Simulation summary

[Ag(C5H7O2)(OH)]− in water, linear, singlet, ligand bound by 1 C; ligand, in any protonation state: acetylacetonate / ωB97M-V/SMD//B3LYP-D4 with no outer waters / ligand C–Ag Wiberg bond order: 0.23 / Wiberg bond order of the Ag–hydroxide bond: 0.30
reactant complex of the gas-phase abstraction MoH2(EtCp)2 + CH3 → MoH(EtCp)2 + CH4, doublet / ωB97X-D3(BJ) / entropy minus the summed entropies of the isolated reactants, all at 1 bar and 298 K: -105.4 J/(mol K) / Hirshfeld partial charge summed over the first reactant's atoms: 0.00 e / total spin population on the atoms of the first reactant: 0.04
hydroxylated monoclinic HfO2(-111), with 2.3 terminal OH and 2.3 bridging OH per nm², after adding 3.1 HF per nm², one impact of a neutral 25 eV Ar atom, incident along the normal, on a line that passes 0.31 Å from Hf 2.1 Å below the top and 1.68 Å from O 1.6 Å below the top, slab at 0 K, at the moment of the greatest force on the projectile / RPBE on r²SCAN geometries (remark: not checked against measurements; one trajectory, not a mean) / potential energy change ΔE_pot from the resting slab and far-off projectile: 21.61 eV
a 2-atom Co cluster on Si(100)-(2×1), with one OH and one H on each dimer, and every OH on the same side of the row, lowest form found, including any reaction with the surface / GGA-PBEsol (remark: the same calculation in r2SCAN+rVV10 missed its lab check; an atom lies within the surface; it reacts with the surface, and a lower structure may well be missing) / energy per atom to break the cluster up completely into isolated adatoms on the surface: -0.49 eV / E_f/atom, referenced to the bulk metal: 1.15 eV / average binding energy per atom of the supported cluster, free-atom reference (positive = bound): 4.67 eV
amorphous oxide with a metal composition of In:Ga:Zn = 5:1:3, In atom (bonded to 6 O; 2.60 Å from the defect) at an O vacancy holding two H (charge +2; as one H on metal and a hydroxyl; the missing O was bonded to 2 In and 2 Zn; nearest metals In at 1.9 Å, Zn at 2.1 Å, Zn at 2.2 Å, In at 2.6 Å and Zn at 3.7 Å) / LAK on r²SCAN geometries (remark: such values missed their lab check, which had only other elements; a learned potential made the glass; the sign means little, as η is near 1) / C_Q (e²qQ/h) of ¹¹⁵In: 114 MHz
(101) surface of α-cristobalite SiO2 with 4.9 Q³ silanols/nm², band of the Si-O stretch of OH bonded to Si (mixed with the motion of the slab's own bonds; 3 modes per cell) at the reacting site after the step O-HfCl3* + HCOOH → O-HfCl2(O2CH)* + HCl (earlier: HfCl4 binds at O-H and loses Cl as HCl), 1.6 nm² cell / GGA-PBEsol (remark: not checked against measurements; another conformer than in r2SCAN+rVV10; the product may have lower forms; rough, from few k-points) / IIR per cell (in-plane, x + y): 260 km/mol
bare (001) surface of C54-TiSi2, O atom (bonded to Mo, and to Ti of the surface) of intact adsorbed MoOCl4, coverage 0.64 per nm² / r²SCAN+rVV10 (remark: the thin slab distorts; the surface is metastable, as it has a lower form; partly dissociated, with a bond stretched by over 18%; at best metastable, as a reacted form is lower) / O–Mo bond length: 1.97 Å / length of the O-Ti bond to the substrate: 1.77 Å / vertical distance above the highest heavy atom of the adsorbate-free surface: 1.9 Å
hydroxylated bixbyite In2O3(111), with 3.4 bridging OH per nm², reaction O-SnI3* + H2O → O-SnI2(OH)* + HI (co-reactant's ligand exchange; following O-H* + SnI4 → O-SnI3* + HI; the grafted Sn is bonded to one O and one OH of the surface), 1.78 nm² cell / transition-state theory on ωB97M-V//r²SCAN+rVV10 (remark: r2SCAN+rVV10 missed its lab check on barriers; a higher saddle may lie on the way; a lower path may exist; the barrier may be largely the molecule's release from another site; the products lie above the transition state) / log10 of the rate coefficient in s⁻¹ for crossing the barrier out of the adsorbed state at 400 °C: 2.8
corundum (Al2O3), (O_i + Ga_Al) complex, charge -1, spin 1/2, about C1 symmetry, nucleus: Al with 7 O at 1.86 to 2.15 Å, 1.98 Å from the atom with the most spin, mean of 2 alike / HSE (remark: this charge is never the stable one; the isotropic part lacks core polarization) / principal ²⁷Al hyperfine coupling of smallest magnitude: -29.8 MHz / intermediate-magnitude principal component of A(²⁷Al): -31.6 MHz / largest-magnitude principal component of A(²⁷Al): -32.8 MHz
alpha-AlF3 (01-12), 6-fold coordinated site, top Al atom (originally bonded to 6 F) carrying 2 CH3COO (the surface has 2 F fewer), 1.92 nm² cell / r²SCAN+rVV10 (remark: a state may be metastable) / Bader partial charge on the aluminum atom: 2.65 e / total Bader charge of the ligands: -1.66 e / outward displacement of the Al atom: -0.07 Å / minimum Al-surface bond length: 1.79 Å / number of bonds still linking the Al atom to the surface: 4
H_i in a-In-Sn-O (In:Sn = 9:1), mean over sites / HSE06 + transition-state theory with r²SCAN prefactors (remark: a learned potential made the glass; not checked against measurements) / log10 of the intersite proton jump rate in Hz at 100 °C, lowest-barrier hop between O sites, charge state +1: 6.1 / log10 of the intersite proton jump rate in Hz at 250 °C, lowest-barrier hop between O sites, charge state +1: 8.1 / log10 of the intersite proton jump rate in Hz at 400 °C, lowest-barrier hop between O sites, charge state +1: 9.2
W (space group Im-3m), platinum atoms randomly occupying tungsten lattice sites, 12.0 per 100 lattice sites / GGA-PBEsol / electronic density of states at the Fermi energy, N(EF): 0.64 states/(eV atom)
layered hexagonal phase of GaN containing zinc at 8.33% and hafnium at 8.33% of the cation sites, constrained to stay flat, clamped to the wurtzite phase's (0001) plane at -2% biaxial strain, one quasi-random Ga40Zn4Hf4N48 cell / r²SCAN+rVV10 (remark: the same calculation in HSE06 missed its lab check) / calculated band gap (counting any defect levels): 1.99 eV
adsorbate-free Ge(100) reconstructed p(2×2) with buckled dimers, reaction SiH3* → SiH2* + H* (further dissociation; following SiH3(NiPr2) → SiH3* + NiPr2*; the grafted Si is bonded to one Ge of the surface), 1.28 nm² cell / transition-state theory on rev-vdW-DF2//r²SCAN+rVV10 (remark: not checked against measurements; a lower path may exist; a spin crossing wasn't calculated; a structure isn't fully relaxed; its electronic state is in doubt) / decadic logarithm of the kinetic constant for passing over the barrier, k in s⁻¹, at 100 °C: -4.8 / decadic logarithm of the kinetic constant for passing over the barrier, k in s⁻¹, at 200 °C: -1.0 / decadic logarithm of the kinetic constant for passing over the barrier, k in s⁻¹, at 300 °C: 1.5 / decadic logarithm of the kinetic constant for passing over the barrier, k in s⁻¹, at 400 °C: 3.3
reaction Ru(chd)(CO)3* + O* → Ru(chd)(CO)2* + CO2* on Ru(10-15) precovered with 5.9 O per nm², 1.69 nm² cell, chd: 1,3-cyclohexadiene / r²SCAN+rVV10//rev-vdW-DF2 (remark: the same calculation in rev-vdW-DF2 missed its lab check on clean surfaces' barriers; a ligand is bound by another atom than usual; the layer rearranges into a higher form than its reference, and a lower one may exist; an adsorbed state may be short-lived; the barrier may be far too high, as the path may not begin at the reactant's lowest pose; the search may have missed a lower arrangement of the layer) / ΔE‡ from the separately adsorbed reactants: 1.61 eV
an intermediate of the gas-phase ligand exchange ZrHCl3 + BH3 → ZrH2Cl2 + BH2Cl, singlet, with both the old and the new bonds / ωB97X-D3(BJ) / Zr–Cl distance (bond broken in the reaction): 2.53 Å / Mayer bond order (MBO) of the Zr–Cl bond cleaved during the reaction: 0.56 / B–H distance (bond broken in the reaction): 1.24 Å / Mayer bond order (MBO) of the B–H bond cleaved during the reaction: 0.76 / r(Zr–H) for the bond made in the reaction: 2.17 Å / Mayer bond index of the Zr-H bond that the reaction creates: 0.20
the reaction Si3H8* → SiH3SiH2* + SiH3* on Ni-terminated δ-Ni2Si(100) (axes b < a < c) precovered with 2.9 CH2CHCH2 per nm², 1.05 nm² cell / RPBE//rev-vdW-DF2 (remark: the layer rearranges into a higher form than its reference, and a lower one may exist; an adsorbate has partly split) / reverse activation energy relative to the separately adsorbed products: 1.44 eV
(0001)-oriented β-Si3N4 with a mixed surface termination of F (6.0 per nm²) and NH (6.0 per nm²), etch step (*N)SiF3 + Cl(g) → *N• + SiClF3(g) (Cl• breaking the last Si-N back bond, from the Si side; once the site has reacted with 2 HF), 1.50 nm² cell / RPBE//r²SCAN+rVV10 (remark: r2SCAN+rVV10 missed its lab check on barriers; semilocal DFT tends to lower or remove radicals' barriers; without the halogen atom's spin-orbit coupling) / TS energy relative to separated reactants: 0.11 eV
a-TiO2, reaction Ti-O + CH3OH → Ti-OCH3 + H-O of one molecule with one Ti-O bond, at one 1.96 Å bond picked as typical, with the attacked Ti bonded to 6 O, and the leaving O to 3 Ti at angles of 99° and 102° to the bond / PBE0-D3(BJ) on r²SCAN+rVV10 geometries (remark: a learned potential made the glass) / calculated gamma-point energy gap of the simulation cell before exposure to the molecule: 4.97 eV / calculated zone-centre energy gap of the cell before the neighbouring molecule reacts: 4.97 eV
Ta2N (space group P-3m1), free-standing 1.78 nm thick (10-10) film, 20 atomic layers, both faces Ta-terminated and cut 0.89 Å above the next Ta layer, 300 K, current along [1-210] / r²SCAN (remark: not checked against measurements; magnetic here, unlike the bulk, perhaps spuriously; functionals differ widely on its moments) / conductance per unit width in the ballistic limit (Fermi energy shifted by -0.2 eV): 10.1 G₀/nm / conductance per unit width in the ballistic limit (Fermi energy shifted by -0.1 eV): 10.2 G₀/nm / conductance per unit width in the ballistic limit (Fermi energy shifted by +0.1 eV): 11.5 G₀/nm / conductance per unit width in the ballistic limit (Fermi energy shifted by +0.2 eV): 12.6 G₀/nm
GaP, (H_i + V_P) complex, charge -1, spin 1/2, about Cs symmetry, nucleus: P with 4 Ga at 2.35 to 2.39 Å, 2.39 Å from the atom with the most spin, mean of 2 alike / DD-PBE0 on HSE06 geometries / ∫(ρ↑ − ρ↓) dV over the atom's Voronoi cell: 0.053 electrons
TiN(111) surface with a complete O layer in place of the next N layer and H on a third of the O atoms, band of the bend of OH bonded to three Ti (4 modes per cell) at the reacting site after the step O-H* + MoO2Cl2 → O-MoO2Cl* + HCl, 0.9 nm² cell / rev-vdW-DF2 (remark: such values missed their lab check in r2SCAN+rVV10; an idealized termination; the product may have lower forms) / intensity-weighted band center in the harmonic approximation: 765 cm⁻¹
amorphous oxide with a metal composition of In:Ga:Zn = 5:1:6, hydroxyl's H at interstitial H (charge +1) / r²SCAN (remark: such values missed their lab check, which had only other elements; a learned potential made the glass; some sites aren't minima in HSE06; some sites include a lasting rearrangement of the glass) / mean magnitude of the ²H quadrupolar coupling constant C_Q over the 8 sites whose O is bonded to 1 In and 2 Zn: 0.230 MHz
an N vacancy near the interface of Al2SiO5 on GaN(0001), 3.5 Å into the GaN from interface 2, the N face, (000-1), of GaN against Al2SiO5, at a site bonded to 4 Ga / HISS (remark: one site in one model; a metastable level in HSE06; not converged with the cell's size; an unsure charge correction; the same calculation in HSE06 missed its lab check) / E(+3/+2) − EV, with EV of GaN: 1.77 eV / E(+2/+1) − EV, with EV of GaN: 1.52 eV
amorphous oxide with a metal composition of In:Ga:Zn = 1:4:1, Ga atom (neighbours O at 1.81, 1.85 and 1.93 Å; H at 1.57 Å; nearest metal Ga at 3.08 Å; 1.57 Å from the defect) at an O vacancy holding one H (charge -1; as H on metal; the missing O was bonded to 2 Ga and 1 Zn; nearest metals Zn at 1.6 Å, Ga at 1.7 Å, Ga at 1.9 Å, Ga at 3.2 Å and Ga at 3.2 Å) / r²SCAN (remark: such values missed their lab check; a learned potential made the glass; metals trap two of the electrons, and in HSE06 such forms are almost never as stable as charge +1) / quadrupole interaction constant C_Q of the ⁷¹Ga nucleus: 28.5 MHz / asymmetry parameter of the nuclear quadrupole interaction: 0.26
H transfer to the surface (Si3H8* → SiH3SiHSiH3* + H*) on the Si-terminated Mo3Si(110) slab with a preadsorbed I layer of 5.9 atoms nm⁻², 1.35 nm² cell / harmonic transition-state theory on r²SCAN+rVV10//rev-vdW-DF2 (remark: the same calculation in rev-vdW-DF2 missed its lab check on clean surfaces' barriers; it may split as it lands; the layer rearranges into a higher form than its reference, and a lower one may exist) / log10(kf/s⁻¹) at 200 °C: -1.1 / log10(kf/s⁻¹) at 300 °C: 0.9 / log10(kf/s⁻¹) at 400 °C: 2.2
Si–As bond rupture of SiF3–AsH2, a Si:As cluster model, by water-solvated OH⁻, 3 further explicit waters, etchant at 1 mol/L, associative path / LC-ωPBE-D3(BJ)/SMD//B3LYP-D4 (remark: this method missed its lab check; no saddle was found, so a constrained structure stands in for it) / ΔG_TS1 referenced to the separate reactants (Si–O bond making and H transfer, T = 25 °C): 42.5 kJ/mol
O-deficient orthorhombic Pca2_1 ZrO2 with uncompensated vacancies on 1.56% of the O sites, (111) film at +2% biaxial strain, Zr32O63 cell, uniform polarization reversal with the polar and spacer layers swapping roles / r²SCAN+rVV10 (remark: this method missed its lab check; real films switch at far lower fields) / intrinsic switching field from the maximum slope of the energy path, forward: 8.0 MV/cm / theoretical intrinsic coercivity from the steepest slope of the polarization-reversal path, backward: 6.3 MV/cm
amorphous In-Ga oxide (In:Ga = 1:2), H atom (neighbours Ga at 1.80 Å (which has 4 O), In at 2.09 Å (5 O), In at 2.38 Å (5 O); nearest O at 2.51 and 2.54 Å) at interstitial H (charge -1; as H on metal; nearest metals Ga at 1.8 Å, In at 2.1 Å, In at 2.4 Å, In at 3.3 Å and Ga at 3.5 Å) / HSE06 on r²SCAN geometries (remark: such values missed their lab check, which had only other elements; a learned potential made the glass; usually not the lowest form at this charge; includes a lasting rearrangement of the glass) / ²H C_Q: 0.045 MHz / asymmetry parameter of the nuclear quadrupole interaction: 0.35
HfZrO4 (space group Pc), (W_Hf + Al_Hf) complex, polar orthorhombic phase, Hf and Zr in alternate (001) planes, charge 0, spin 1/2, about C1 symmetry, nucleus: Al with 6 O at 1.89 to 2.13 Å, part of the defect, 3.76 Å from the atom with the most spin / r²SCAN on HSE06 geometries (remark: the isotropic part lacks core polarization) / ²⁷Al Fermi contact coupling A_iso: -0.36 MHz / axial part b of the aluminum-27 hyperfine interaction (A∥ = A_iso + 2b): 0.36 MHz
first intermediate in the aqueous cleavage of the Si-Sb bond of SiF3-SbH2 (a cluster model of antimony-doped silicon) by OH⁻, 3 further explicit waters, etchant at 1 mol/L, associative path; at this point: adduct / B3LYP-D4/C-PCM / Si(central)–Sb(leaving) bond length: 2.611 Å / Si-O bond length (entering group): 1.674 Å / bond angle between the newly attached and departing groups: 126 °
bare MgO(100), Hf atom (bonded to 4 N, and to O of the surface) of intact adsorbed Hf(NEtMe)4, coverage 0.71 per nm² / HSE06 ΔSCF on r²SCAN+rVV10 geometries (remark: its lab check passed, but had no case like this; its calibration, in a metal, may not carry over; less sure for a transition metal in a compound) / binding energy Eb of the hafnium 4f7/2 level with respect to the vacuum level of the surface without adsorbates (calibrated to one measured line): 20.12 eV